With phonons alone in r²SCAN, at 300 K, we obtain for ErMgHg2 in Fm-3m a mean free path of conduction electrons at 300 K with the r2SCAN meta-GGA of 14.3 nm.
Calculations on Hf<sub>3</sub>BSe<sub>2</sub> in P6<sub>3</sub>/mmc, No. 194 with phonons alone in r²SCAN, at 300 K yield a mean free path of conduction electrons at 300 K with the r2SCAN meta-GGA of 11.0 nm.
Calculations on ZrNb<sub>3</sub>O in P4/nmm, No. 129 with phonons alone in r²SCAN, at 300 K yield a mean free path of conduction electrons at 300 K with the r2SCAN meta-GGA of 2.8 nm.
Calculations on Ti<sub>5</sub>Cd<sub>4</sub>C<sub>3</sub> in R-3m, No. 166 with phonons alone in r²SCAN, at 300 K yield a mean free path of conduction electrons at 300 K with the r2SCAN meta-GGA of 10.3 nm.
Calculations on YCuZn<sub>4</sub> in P-6m2, No. 187 with phonons alone in r²SCAN, at 300 K yield a mean free path of conduction electrons at 300 K with the r2SCAN meta-GGA of 8.9 nm.
Calculations on Mg10N in R-3m with phonons alone in r²SCAN, at 300 K yield a mean free path of conduction electrons at 300 K with the r2SCAN meta-GGA of 18.6 nm.
Calculations on Ti<sub>6</sub>Os<sub>5</sub>Hg in P4/mmm, No. 123 with phonons alone in r²SCAN, at 300 K yield a mean free path of conduction electrons at 300 K with the r2SCAN meta-GGA of 19.4 nm.
Calculations on Sc<sub>3</sub>O<sub>4</sub> in Cmcm, No. 63 with phonons alone in r²SCAN, at 300 K yield a mean free path of conduction electrons at 300 K with the r2SCAN meta-GGA of 5.2 nm.
Calculations on W13Mo3 in Amm2 with phonons alone in r²SCAN, at 300 K yield a mean free path of conduction electrons at 300 K with the r2SCAN meta-GGA of 16.5 nm.
Calculations on Zr<sub>2</sub>CN in P4/mmm, No. 123 with phonons alone in r²SCAN, at 300 K yield a mean free path of conduction electrons at 300 K with the r2SCAN meta-GGA of 8.7 nm.
With phonons alone in r²SCAN, at 300 K, we obtain for Ni3ZnInGa in P-6m2 a mean free path of conduction electrons at 300 K with the r2SCAN meta-GGA of 14.2 nm.
Calculations on Sc<sub>3</sub>Mg<sub>7</sub>N<sub>2</sub> in P-3m1, No. 164 with phonons alone in r²SCAN, at 300 K yield a mean free path of conduction electrons at 300 K with the r2SCAN meta-GGA of 11.6 nm.